First-principles data

the reaction Mo(NH3)Br4* → MoBr4* + NH3* on Mo/N-terminated β-Mo2N(001)
functional: harmonic transition-state theory on RPBE//rev-vdW-DF2
remark: no saddle was found on the path
base-10 logarithm of the forward reaction rate constant in s⁻¹ at 200 °C: 9.8
base-10 logarithm of the forward reaction rate constant in s⁻¹ at 300 °C: 11.1
base-10 logarithm of the forward reaction rate constant in s⁻¹ at 400 °C: 12.1

clean (110) facet of W, reaction Hf(NEtMe)4 → C12H31HfN4* + H* (by C-H scission; Hf(NEtMe)4 = tetrakis(ethylmethylamido)hafnium) at a full inhibitor layer of (dimethylamino)trimethylsilane (bound by SiMe3(NMe2) → SiC5H14N* + ½ H2; 2.0 per nm²), less one molecule per cell,, 1.48 nm² cell
functional: r2SCAN+rVV10
C–H distance of the forming or breaking bond in the activated complex: 1.48 Å
H–W distance of the forming or breaking bond in the activated complex: 1.85 Å
C–W distance of the forming or breaking bond in the activated complex: 2.51 Å

a-Al$_2$O$_3$ functionalized with OH at 7.2 groups/nm², C atom (bonded to 3 H and Si; C-Si 1.88 Å) of intact adsorbed SiMe2(NMe2)2, coverage 0.90 per nm²
functional: r2SCAN on r2SCAN+rVV10 geometries
remark: one small patch, and a learned potential made the glass; the surface is metastable, as it has a lower form
Bader charge on C in the ground state: -0.71 e
Bader charge on C in the core-hole state, including the charge of the hole: -1.37 e
ΔN$_{Bader}$ of the adsorbate (core-hole state minus ground state, overestimates charge transfer): 0.09

polar o-HfO$_2$ with 6.25% of the cations replaced by Ce, clamped to the polar phase's (111) plane at -3% biaxial strain, in its own lowest orientation, one quasi-random Hf30Ce2O64 cell
functional: HSE06 on r2SCAN+rVV10 geometries
remark: not checked against measurements
highest occupied level relative to that of the polar Pca2_1 film, aligned at the anions: 0.00 eV
E$_{CBM}$ − E$_{CBM}$(polar Pca21 film), aligned at the anions: 0.00 eV

Si(100)-2×1 surface saturated with H–Si–Si–OH dimers, all oriented the same way within a row, C atom (in a molecule with no bond to the surface; bonded to 3 H and Si; one of 3 alike) of intact adsorbed SiMe3(NMe2), coverage 0.85 per nm²
functional: r2SCAN on r2SCAN+rVV10 geometries
Bader charge on C in the ground state: -0.77 e
Bader charge on C in the core-hole state, including the charge of the hole: -1.39 e
ΔN$_{Bader}$ of the adsorbate (core-hole state minus ground state, overestimates charge transfer): 0.05
spread of the C 1s initial-state shifts across like atoms (highest minus lowest): 0.32 eV

C (Fd-3m), interstitial H, charge -1, D3d symmetry, local vibrational mode: the 2nd highest of 2, a bend or wag of H across its bonds to C and C, 2-fold degenerate
functional: PBEsol at r2SCAN's lattice
harmonic vibrational frequency: 1414 cm-1

uncovered (110) face of molybdenum, Si atom (bonded to 4 F) of intact adsorbed SiF4, coverage 0.89 per nm²
functional: r2SCAN+rVV10
remark: at best metastable, as a reacted form is lower
smallest bonded Si–F distance: 1.59 Å
Si-F bond length (max): 1.73 Å
height h above the top non-H atom of the adsorbate-free slab: 2.3 Å

nitrided SiO$_2$/Si(110), O atom (bonded to 2 Si at 1.62 to 1.66 Å with an angle of 145°; 3.4 Å from the defect's centre; 0.5 Å into the amorphous SiO2 from the interface) at a Si dangling bond (backed by three Si, a centre of the Pb family) (charge 0; spin moment 1 μB; 1.0 Å into the Si from the interface) in a stack
functional: HSE06 ΔSCF
remark: atoms' shifts narrowly missed their lab check; one small model of the interface; the mean of any spin-split line
O 1s chemical shift relative to the same atom in the absence of the defect: 0.01 eV

reaction Si3H8* + I* → SiH3SiH2SiH2* + HI* on Si-terminated ZrSi2(021) (axes c < a < b)
functional: harmonic transition-state theory on RPBE//rev-vdW-DF2
remark: a pose with a barely broken bond is lower; the barrier may be too low, as DFT didn't follow the whole path
log10 of the forward reaction rate per site in s⁻¹ at unit coverages and 200 °C: -3.4
log10 of the forward reaction rate per site in s⁻¹ at unit coverages and 300 °C: -0.6
log10 of the forward reaction rate per site in s⁻¹ at unit coverages and 400 °C: 1.4

amorphous-phase In$_2$O$_3$, In atom (bonded to 5 O; 3.13 Å from the defect) at interstitial H (charge -1; as a hydroxyl; nearest metals In at 2.7 Å, In at 2.7 Å, In at 2.8 Å, In at 3.0 Å and In at 3.1 Å)
functional: r²SCAN
remark: such values missed their lab check, which had only other elements; a learned potential made the glass; it may ionize in a larger cell; metals trap two of the electrons, and in HSE06 such forms are almost never as stable as charge +1
indium-115 quadrupolar coupling C_Q: 153 MHz
asymmetry parameter of the nuclear quadrupole interaction: 0.71

amorphous Si3N4 with 4.3 NH2 and 4.3 NH per nm², carrying the product of Mo(CO)6 → Mo(CO)5* + CO, reaction Mo(CO)5* + H2 → Mo(CO)4(H2)* + CO, 1.16 nm² cell
functional: HSE06-D3(BJ)//r2SCAN+rVV10
remark: not checked against measurements; its edge-sharing tetrahedra may be unusually reactive; one patch of a glass that a learned potential made; the slab has a lower form
adsorbed-product state energy with respect to the isolated reactants: 0.74 eV
reaction energy including product desorption, relative to the separated reactants: 1.00 eV
product desorption energy: 0.26 eV

gaseous NbF, name: niobium monofluoride
functional: PBE0-D3(BJ)//ωB97X-D3(BJ)
remark: not checked against measurements
ionisation energy (vertical): 7.46 eV
adiabatic ionization potential: 7.38 eV
vertical electron affinity (VEA): 0.72 eV

HF$_2$⁻ attack on a Ga(OH)$_2$(H$_2$O)-NHGa(OH)$_2$(H$_2$O) cluster representing GaN with Ga–N bond rupture in aqueous medium, 3 further explicit waters, etchant at 1 mol/L, a path on which the metal first binds the new group
functional: ωB97M-V/SMD//B3LYP-D4
remark: this method missed its lab check; includes the metal's uptake of water; the metal may hold too few waters; forms with a further bridge, which can be much lower, were left out
reactant-complex free energy at 25 °C, referenced to the free reactants: -5.1 kJ/mol
ΔG‡(TS1) vs. separated reactants (Ga–F formation, 25 °C): 12.2 kJ/mol
ΔG(INT1) at 25 °C relative to separated reactants (scissile bond intact, incoming non-water ligand coordinated to the metal): -15.3 kJ/mol
Gibbs free energy of TS2 (Ga–F bond formation and 2 H transfers) relative to the separated reactants at 25 °C: -5.8 kJ/mol
relative free energy of the bond-intact second intermediate bearing a new non-aqua ligand on the metal (25 °C, sum of isolated reactants set to zero): -42.5 kJ/mol
G(TS3, Ga-N breaking) − ΣG(isolated reactants) at 25 °C: 20.2 kJ/mol

bare GaN(10-10), surface Ga atom (bonded to 3 N, and to O of the adsorbate; level with the adsorbate-free surface's top heavy atom) beside reacted acetic acid (split into C2H3O2 (on Ga) and H (on N)), coverage 1.01 per nm²
functional: r2SCAN ΔSCF on r2SCAN+rVV10 geometries
remark: its lab check passed, but had no case like this; other products may be lower
Ga 2p3/2 relative binding energy (substrate line set to zero): 0.30 eV
initial-state component of the Ga 2p3/2 binding energy shift with respect to the substrate line: 0.00 eV
final-state contribution to the Ga 2p3/2 core-level shift relative to the substrate peak: 0.30 eV

gaseous Ti(C5Me5)(OMe)2⁻, singlet, anion of: dimethoxo(pentamethylcyclopentadienyl)titanium
functional: r2SCAN-D4//ωB97X-D3(BJ)
remark: a ground state's spin is unsure; more diffuse functions might bind the anion more; the ion is at best metastable
electronic energy of the triplet state with respect to the singlet state: 0.11 eV

α-quartz SiO$_2$ (P3$_2$21, no. 154), iron interstitial, net spin 3 μB at charge +1 and 4 μB at charge 0, in a metastable form at charge 0
functional: HSE
remark: such energies were too low in their lab check
vertical photoionization energy for electron emission from charge state 0: 3.93 eV
vertical emission energy for radiative hole capture at charge state 0: 3.90 eV

4H-SiC, rhenium replacing carbon, on the 2a site with 4 Si neighbours at a mean 1.89 Å
functional: DD-RSH-CAM
remark: spin-orbit coupling matters here, and is left out; less sure for a partly filled d or f shell
E(+/0) - E$_{VBM}$: 1.93 eV
E$_{CBM}$ - E(+/0): 1.41 eV
E(0/-) - E$_{VBM}$: 2.54 eV
E$_{CBM}$ - E(0/-): 0.80 eV

5-layer stack of WS2 in AbA BcB CbC BcB CbC stacking, sites lettered from the bottom, anions in capitals
functional: HSE06 on r2SCAN+rVV10 geometries
remark: not checked against measurements
E$_{CBM}$(K) − E$_{vac}$ (top side): -3.848 eV
projected weight of the lowest-energy conduction band state on layer 1 from the bottom: 100 %
projected weight of the lowest-energy conduction band state on layer 2 from the bottom: 0.00 %
projected weight of the lowest-energy conduction band state on layer 3 from the bottom: 0.00 %
projected weight of the lowest-energy conduction band state on layer 4 from the bottom: 0.00 %
projected weight of the lowest-energy conduction band state on layer 5 from the bottom: 0.00 %

cluster of 2 Au atoms on a MoS$_2$ monolayer, unreacted with the surface
functional: HSE06+D3(BJ)//r2SCAN+rVV10
remark: the same calculation in r2SCAN+rVV10 missed its lab check
energy of the heaped or upright form less the flat-lying form: -0.32 eV

initially clean Ru(0001) surface with Cl at a coverage of 11.9 × 10¹⁴ cm⁻², recoil ejection of Cl from the surface, kick along the outward normal to the Cl atom, which has 1 Cl-Ru bond to the surface and is outermost, 0.76 nm² cell at 0 K, one trajectory after a recoil of 2.976 eV
functional: r2SCAN molecular dynamics
out-of-plane kinetic energy of the chlorine atom at 14.65 fs: 2.34 eV
out-of-plane kinetic energy of the chlorine atom at 28.03 fs: 1.73 eV
out-of-plane kinetic energy of the chlorine atom at 47.21 fs: 1.13 eV
out-of-plane kinetic energy of the chlorine atom at 71.15 fs: 0.73 eV
out-of-plane kinetic energy of the chlorine atom at 97.94 fs: 0.53 eV

InGaZnO$_4$ in a low-density amorphous state at 4.75 g/cm³, In atom (neighbours O at 2.06, 2.08 and 2.14 Å; H at 1.71 Å; nearest metal Zn at 3.16 Å; 1.71 Å from the defect) at interstitial H (charge -1; as H on metal; nearest metals In at 1.7 Å, Zn at 2.8 Å, Ga at 3.6 Å and Ga at 3.8 Å)
functional: HSE06 on r2SCAN geometries
remark: such values missed their lab check, which had only other elements; a learned potential made the glass; usually not the lowest form at this charge
indium-115 quadrupolar coupling C_Q: -455 MHz
asymmetry parameter of the nuclear quadrupole interaction: 0.40

wurtzite Al0.67Sc0.33N with Zn on 2.08% of the cation sites and Hf on 2.08% of the cation sites, stress-free, one quasi-random Al30Sc16HfZnN48 cell
functional: GGA-PBEsol
remark: the same calculation in r2SCAN+rVV10 missed its lab check
piezoelectric coupling coefficient k$_t$^2: 25.6 %

clean Cu(111) single-crystal surface, ordered monolayer of the carboxylic acid C7H5F9O2 (R-COOH → RCOO* + ½ H2, R = 1H,1H,2H,2H-perfluorohexyl), 3.64 molecules per nm², 2 per cell
functional: optB88-vdW on rev-vdW-DF2 geometries
remark: not checked against measurements
energy of reaction per attached molecule starting from the unfunctionalised substrate and the gas (negative if downhill): -1.36 eV

InAs, calcium replacing indium
functional: r2SCAN+rVV10
Bader charge on Ca for defect charge state q = 0: 1.42 e
Bader charge on Ca for defect charge state q = -1: 1.41 e